Simulation summary

wurtzite ZnO (P63mc), Ag on Zn's site, in its lowest form at each charge | HSE06 (remark: not checked against measurements) | trap level Et − Ev (1+/0): 0.30 eV | d(ET − EV)/dp, +1/0 level: -7 meV/GPa | pressure coefficient of EC − ε(+1/0): 23 meV/GPa
SiC (F-43m), B on Si's site at the C core of the Lomer edge dislocation, Burgers vector 1/2⟨110⟩, line along ⟨110⟩, glide plane (001), core structure: 5/7 ring, one defect per 12.3 Å of line | r²SCAN (remark: the crystal between the cell's cores is strongly sheared) | nearest-neighbor distance of B in bulk, q = -1: 1.77 Å | net charge on the boron atom from Löwdin population analysis, for the bulk defect with total charge -1: 0.10 e
Zn2SnO4 (P4122) with Sb on 12.5% of the Zn sites (3.1×10²¹ cm⁻³), periodic array of neutral dopants, site beside 4 O, at the undoped r2SCAN lattice, site symmetry 2, no spin-orbit coupling | LAK on r2SCAN geometries (remark: not checked against measurements; its carriers are neither clearly free nor bound) | shift on doping of the fourth-lowest level into which the valence band edge splits: 0.031 eV | spectral weight of the fourth-lowest level into which the valence band edge splits: 43 %
HNMe2 adsorbed on chlorinated α-Al2O3(0001), with 5.1 terminal Cl and 5.1 bridging OH per nm², undissociated, 0.73 molecules/nm² | r2SCAN+rVV10 (remark: distant slab atoms move, so it may depend on the cell's size; at best metastable, as a reacted form is lower in r2SCAN+rVV10) | shortest adsorbate–surface N–Al distance: 2.06 Å | largest change in carbon-nitrogen bond length on adsorption: 0.038 Å | largest change in carbon-hydrogen bond length on adsorption: -0.014 Å | largest change in nitrogen-hydrogen bond length on adsorption: 0.010 Å
aqueous conversion of [CuF2(H2O)4]⁺ (octahedral, triplet) to [CuF2(H2O)3]⁺ (square pyramidal, singlet), balanced with H2O(l) | LC-ωPBE-D3(BJ)/SMD//B3LYP-D4 with no outer waters (remark: not checked against measurements) | standard Gibbs free energy change at 25 °C: 32.6 kJ mol⁻¹
an extra H atom in amorphous Ta50C25N25, in one cell, at the most stable site, with nearby atoms Ta 1.90, Ta 2.05, Ta 2.15 Å away, without zero-point energy | RPBE on rescaled r2SCAN geometries (remark: not checked against measurements; a cell of the glass isn't fully settled; a learned potential made the glass) | solution energy per atom at the energetically most favourable site, relative to H2(g): -0.36 eV
an O vacancy with added NH near the interface of amorphous SiO2 on amorphous InGaZnO4, 6.4 Å into the amorphous InGaZnO4 from interface 1 | HSE06 (remark: one site in one model; the passivant doesn't stay bonded at the defect) | net spin moment of the cell at charge +6: 0.00 μB
Mn diffusion within the Σ5 symmetric tilt grain boundary with (310) boundary plane and [001] tilt axis in fcc Cu | PBEsol (remark: the same calculation in r2SCAN missed its lab check) | ΔE for moving the solute from its most stable bulk Cu site to the segregation site (negative = downhill): -0.39 eV
Si2CN4 (Aea2), substitutional vanadium impurity at the Si site | HSE06 | shortest V–N bond length, q = -2: 2.02 Å | displacement of V from the lattice site in charge state -2: 0.39 Å
TiSi2O6 (amorphous), one H2O molecule, at one cell's bottleneck, in a ring of 3 Ti, 6 Si and 9 O atoms, centred 2.05 Å from the nearest atom of the undisturbed glass, closest contact H to O 1.85 Å | transition-state theory on r2SCAN+rVV10 (remark: not checked against measurements; a learned potential made the glass; bonds of the glass change; a lower path may be missing; uncertain by an order of magnitude or more; a real film may be far more permeable) | log10 permeability coefficient (mol m⁻¹ s⁻¹ Pa⁻¹) for that cell at 200 °C, dilute gas: -18.3 | log10 permeability coefficient (mol m⁻¹ s⁻¹ Pa⁻¹) for that cell at 400 °C, dilute gas: -17.4 | log10 permeability coefficient (mol m⁻¹ s⁻¹ Pa⁻¹) for that cell at 900 °C, dilute gas: -16.2
reaction MoO2(acac)2* → MoO2(CH3C(O)CHC(CH2)O)(acac)* + H* on Mo(111), acac: acetylacetonate | rev-vdW-DF2 (remark: this method missed its lab check) | forward barrier Ea,fwd, referenced to the adsorbed reactant: 0.30 eV | ETS − E(gas-phase reactant): -6.67 eV
a-In-Ga-O (cation ratio In:Ga = 1:2), O atom (bonded to 1 In and 2 Ga; 3.60 Å from the defect) at interstitial H (charge +1; as a hydroxyl; nearest metals Ga at 2.4 Å, Ga at 2.5 Å, In at 2.5 Å, Ga at 2.6 Å and In at 2.8 Å) | LAK on r2SCAN geometries (remark: such values missed their lab check; a learned potential made the glass) | oxygen-17 quadrupolar coupling C_Q: 4.74 MHz
tetragonal SrTiO3 (I4/mcm), Ir_Ti, charge +2, spin 3/2, about C1 symmetry, nucleus: O with 2 Ti at 1.91 to 2.01 Å and 2 Sr at 2.70 to 2.72 Å, 4.31 Å from the atom with the most spin, mean of 6 alike | r2SCAN on HSE06 geometries (remark: some of the distortion may be the host's own; in a test radical the isotropic part was over 25% off the all-electron value) | ¹⁷O A_iso: -0.53 MHz | anisotropic ¹⁷O hyperfine coupling constant b (A∥ = a + 2b): -0.61 MHz
a-In-Zn-O (cation ratio In:Zn = 5:1), In atom (bonded to 5 O at 2.07 to 2.23 Å), non-defective cell, melt-quench realization 4 | HSE06 on r2SCAN geometries (remark: such values missed their lab check, which had only other elements; a learned potential made the glass) | ¹¹⁵In NMR quadrupolar coupling parameter C_Q: -148 MHz
gaseous MoCl4(OH), name: tetrachloro(hydroxo)molybdenum | CCSD(T)//ωB97X-D3(BJ) (remark: not checked against measurements; a large triples correction) | VIE: 9.13 eV
Zn-for-Ta substitution in amorphous Ta75Si25, arithmetic mean over sites | RPBE on r2SCAN geometries (remark: not checked against measurements; a learned potential made the glass) | substitution energy relative to bulk Zn and bulk Ta: 0.53 eV
amorphous In2O3, O atom (bonded to 4 In at 2.11 to 2.26 Å) (the lower in coupling of 2 such), defect-free, quenched sample 6 | HSE06 on r2SCAN geometries (remark: such values missed their lab check; a learned potential made the glass) | oxygen-17 quadrupolar coupling C_Q: -1.98 MHz
gas-phase abstraction MoH2(EtCp)2 + CH3 → MoH2(cyclo[C(CHCH3)CHCHCHCH])(EtCp) + CH4 | ωB97X-D3(BJ) | activation entropy at 298 K and 1 bar relative to the separated reactants on the doublet surface: -139.2 J/(mol K) | zero-point vibrational energy contribution to the enthalpy of activation from separated reactants along the doublet path: -3.4 kJ mol⁻¹
ZnInGaO4 (R3m), Sc on Ga's site, ordered model, neutral, 1e20 defects/cm³ | HSE06 (partly with r2SCAN force constants) + T-matrix and Boltzmann transport (remark: the same calculation in r2SCAN missed its lab check; the real, disordered material conducts heat much less well) | mean phonon-defect scattering rate τ⁻¹ at 0.5 THz from the force-constant perturbation VK alone: 0.0012 ns⁻¹ | mean phonon-defect scattering rate τ⁻¹ at 1 THz from the force-constant perturbation VK alone: 0.019 ns⁻¹ | mean phonon-defect scattering rate τ⁻¹ at 2 THz from the force-constant perturbation VK alone: 0.47 ns⁻¹
p-OSG (SiCOH) with 2 CH3 per 3 Si (cell composition Si27C18O45H54), reaction Si-CH3 + HBr → Si-Br + CH4 of one molecule with one Si-CH3 bond, one representative site, d(Si–C) = 1.84 Å, attacked Si bound to 3 O + 1 C, leaving C to 3 H + 1 Si, ∠Si–C–X = 110°, 110°, 112° | PBE0-D3(BJ) on r2SCAN+rVV10 geometries (remark: the same calculation in r2SCAN+rVV10 missed its lab check on reaction energies; the glass is a bond-switching model) | reaction energy E_rxn (w.r.t. the isolated molecule and bare glass, by-product outgassed, negative if downhill): -0.95 eV
amorphous 2:1:2 indium-gallium-zinc oxide, Zn atom (neighbours O at 1.94, 1.97, 1.98 and 2.00 Å; nearest metal Ga at 3.00 Å; 2.6 Å from the defect) at interstitial H (charge +1; as a hydroxyl; nearest metals Ga at 2.5 Å, Ga at 2.5 Å, Zn at 2.6 Å, In at 2.7 Å and In at 2.7 Å) | HSE06 on r2SCAN geometries (remark: such values missed their lab check; a learned potential made the glass; includes a lasting rearrangement of the glass) | C_Q(⁶⁷Zn): 23.9 MHz | EFG asymmetry parameter η: 0.22
bare (010) facet of the β polymorph of Ga2O3, ordered monolayer of the thiol C4H10S (R-SH → RS* + H*, R = butyl, H* on a surface anion) | r2SCAN+rVV10 on rev-vdW-DF2 geometries (remark: not checked against measurements; the uncoated surface has a lower, rebuilt form; a small difference, which magnifies errors) | reaction energy per additional molecule as coverage goes from 1.46 to 2.91 nm⁻² (negative if favourable): -2.3 eV | reaction energy per additional molecule as coverage goes from 2.91 to 4.37 nm⁻² (negative if favourable): -1.6 eV
fluorinated monoclinic HfO2(-111), with 18.3 F per nm², ligand transfer F* + Al(CH3)3 → CH3* + AlF(CH3)2, which hands CH3 to a top Hf atom (originally bonded to 5 F and 3 O; already with 1 CH3 in place of as many F), 1.31 nm² cell | ωB97M-V//r2SCAN+rVV10 (remark: r2SCAN+rVV10 missed its lab check on barriers; a higher saddle may lie on the way; a surface atom is also pulled from its site; the starting surface has a lower form; the surface is metastable, as it has a lower form) | barrier height measured from the adsorbed state: 0.90 eV | ETS relative to the separated reactants: 0.08 eV | reverse activation barrier relative to the adsorbed products: 1.52 eV
near-interface C vacancy, SiO2 on the polar faces of 4H SiC, model no. 3, SiO2 on C-face 4H-SiC(000-1), interface 2, 3.2 Å deep in the 4H-SiC, site with 4 Si neighbours | HISS (remark: one site in one model; a nearby site is lower; a lower state of another sort isn't counted; includes a wider rearrangement of the stack; the carrier is trapped on other atoms nearby; involves a charge that breaks a bond of the interface's own; the same calculation in HSE06 missed its lab check) | disproportionation energy U_eff for 2 D^q → D^(q+1) + D^(q−1), q = 0: 2.21 eV